DFT results

* Ir(111), with a quarter layer of O in fcc hollows (2×2), Si atom (bonded to O and 3 C) of intact adsorbed SiMe3(OH), coverage 0.98 per nm²: RPBE ΔSCF on r2SCAN+rVV10 geometries (remark: not checked against measurements) core-level Si 2p3/2 binding-energy shift (relative to Si bonded to O and 3 C in gaseous SiMe3(OH), after adding the adsorbate-free surface's work function) -0.06 eV
* bare AlN(10-10), Si atom (in C5H16NSi2; bonded to N and 3 C) of reacted SiMe3(NHSiMe3) (split into C5H16NSi2 (on Al and N) and CH3 (on Al)), coverage 0.59 per nm²: HSE06 ΔSCF on r2SCAN+rVV10 geometries (remark: not checked against measurements; other products may be lower) core-level Si 2p3/2 binding-energy shift relative to Si bonded to N and 3 C in gaseous SiMe3(NHSiMe3) 0.25 eV
* bare monoclinic-phase HfO2 (001) substrate, Si atom (bonded to 3 H and Si, and to O and Hf of the surface) of intact adsorbed Si2H6, coverage 0.95 per nm²: r2SCAN ΔSCF on r2SCAN+rVV10 geometries (remark: not checked against measurements; the surface is metastable, as it has a lower form; at best metastable, as a reacted form is lower; a bond of the surface opens) Si 2p3/2 binding energy minus that of Si bonded to 3 H and Si in gaseous Si2H6 0.33 eV, Si 2p3/2 chemical shift in the initial-state approximation, referenced to silicon bonded to 3 H and one Si in the free Si2H6 molecule 1.99 eV, final-state contribution to the Si 2p3/2 core-level shift relative to Si bonded to 3 H and Si in gas-phase Si2H6 -1.66 eV
* (10-10) surface of GaN with one OH group bound to each outermost gallium atom and one hydrogen atom to each outermost nitrogen atom, Si atom (in C3H9Si; bonded to 3 C, and to O of the surface) of reacted SiMe3Cl (split into C3H10OSi (with OH from the slab, with no bond to the surface) and Cl (on Ga)), coverage 1.01 per nm²: HSE06 ΔSCF on r2SCAN+rVV10 geometries (remark: not checked against measurements; other products may be lower) Si 2p3/2 photoelectron line shift in binding energy, with Si coordinated to 3 C and one Cl in TMCS vapor set to zero -1.59 eV
* α-cristobalite SiO2(101) with 4.9 single silanols per nm², Si atom (in ClH3NSi; bonded to H, N and Cl, and to O of the surface) of the adsorbed product of the step O-SiHCl2* + NH3 → O-SiHCl(NH2)* + HCl (earlier: SiHCl3 binds at O-H and loses Cl as HCl), coverage 0.61 per nm²: HSE06 ΔSCF on r2SCAN+rVV10 geometries (remark: not checked against measurements; the product may have lower forms) Si 2p3/2 core-electron binding energy shift (ΔCEBE) from Si attached to H and 3 Cl in gaseous SiHCl3 -1.10 eV
* zinc-blende ZnS(110) with one H2S per outermost Zn, two thirds intact and one third as SH + H, Si atom (in Cl5Si2; bonded to 2 Cl and Si, and to S of the surface) of the adsorbed product of the step S-H* + Si2Cl6 → S-Si(SiCl3)Cl2* + HCl (SiCl3 = trichlorosilyl), coverage 0.82 per nm²: r2SCAN ΔSCF on r2SCAN+rVV10 geometries (remark: not checked against measurements; the surface is metastable, as it has a lower form; the product may have lower forms) Si 2p3/2 binding energy minus that of Si bonded to 3 Cl and Si in gaseous Si2Cl6 -2.22 eV, Si 2p3/2 chemical shift in the initial-state approximation, referenced to silicon bonded to 3 Cl and one Si in the free Si2Cl6 molecule -0.83 eV, final-state contribution to the Si 2p3/2 core-level shift relative to Si bonded to 3 Cl and Si in gas-phase Si2Cl6 -1.39 eV
* bare Si0.5Ge0.5(100), with buckled dimers (p(2×2)), Si atom (in Cl5Si2; bonded to 3 Cl and Si) of reacted Si2Cl6 (split into Cl5Si2 (on Ge) and Cl (on Si)), coverage 0.82 per nm²: HSE06 ΔSCF on r2SCAN+rVV10 geometries (remark: not checked against measurements; one random arrangement of the alloy; other products may be lower) Si 2p3/2 binding energy minus that of Si bonded to 3 Cl and Si in gaseous Si2Cl6 -1.40 eV